First-principles data

Hf grain-boundary diffusion in fcc Rh along the Σ5 (210)[001] symmetric tilt boundary by RPBE (remark: the same calculation in r2SCAN missed its lab check) → energy of the substitutional Hf above the most stable state of Hf there 0.00 eV, energy of the pair of substitutional Hf and a vacancy on Rh sites above the most stable state of Hf there 0.32 eV, energy of the Hf interstitial or interstitialcy above the most stable state of Hf there 0.91 eV